According to r2SCAN+rVV10, C10H15N3OS in P-1 has a formation energy of -0.16 eV atom⁻¹.

At the r2SCAN meta-GGA level, rhombohedral SiB<sub>6</sub> in R-3m, No. 166 shows a formation energy of 0.05 eV atom⁻¹. Experimentally, SiB6 (phase not stated) has a formation enthalpy of -122 kJ/mol.

At the r2SCAN meta-GGA level, cubic La<sub>4</sub>CuAl<sub>3</sub>O<sub>12</sub> in Im-3m, No. 229 shows a formation energy of -3.24 eV atom⁻¹.

At the r2SCAN+U level, orthorhombic CsGdMnO<sub>3</sub> in Cmcm, No. 63 shows a formation energy of -2.52 eV atom⁻¹.

According to r2SCAN+U, triclinic Bi<sub>6</sub>FeNb<sub>3</sub>O<sub>18</sub> in P1, No. 1 has a formation energy of -2.07 eV atom⁻¹.

At the r2SCAN meta-GGA level, cubic Cs<sub>2</sub>LiCo(CN)<sub>6</sub> in Fm-3m, No. 225 shows a formation energy of -0.26 eV atom⁻¹.

At the r2SCAN+rVV10 level, orthorhombic Cs<sub>2</sub>Zn<sub>3</sub>GeAs<sub>4</sub> in C222, No. 21 shows a formation energy of -0.44 eV atom⁻¹.

At the r2SCAN meta-GGA level, Tl2SrPbO6 in R3 shows a formation energy of -1.32 eV atom⁻¹.

At the r2SCAN meta-GGA level, trigonal YCo<sub>2</sub>P<sub>2</sub> in P-3m1, No. 164 shows a formation energy of -0.95 eV atom⁻¹.

At the r2SCAN meta-GGA level, hexagonal LaZn<sub>3</sub>As<sub>3</sub> in P6<sub>3</sub>/mmc, No. 194 shows a formation energy of -0.71 eV atom⁻¹.

At the r2SCAN meta-GGA level, hexagonal Sc<sub>3</sub>Ru<sub>3</sub>Ga<sub>2</sub>B in P-62m, No. 189 shows a formation energy of -0.70 eV atom⁻¹.

At the r2SCAN meta-GGA level, monoclinic Y<sub>3</sub>Cu<sub>3</sub>Ga in C2/m, No. 12 shows a formation energy of -0.35 eV atom⁻¹.